Computed values

We ran r²SCAN ΔSCF on r²SCAN+rVV10 geometries on a surface Mo atom (bonded to 10 Mo, and to Xe of the adsorbate; level with the adsorbate-free surface's top heavy atom) beside reacted XeF2 (split into Xe (on Mo) and 2 × F (on Mo)) on clean (110) surface of molybdenum (surface coverage 0.89 nm⁻²) (remark: its lab check passed, but had no case like this; other products may be lower) and found that its Mo 3d5/2 core-electron binding energy (CEBE) from EF on a scale anchored to one measured line is 227.62 eV, its Mo 3d5/2 relative binding energy (substrate line set to zero) is -0.28 eV, its ΔBE_initial(Mo 3d5/2) vs. substrate peak is -0.12 eV and its final-state relaxation term in BE(Mo 3d5/2) − BE(substrate Mo 3d5/2) is -0.16 eV.